Calculated properties

With r2SCAN meta-GGA, we obtain for Ba2Mg12Ge7 (space group P-3) an electron eff. mass (ab plane) of 0.68 m₀ and a me* along c of 0.40 m₀.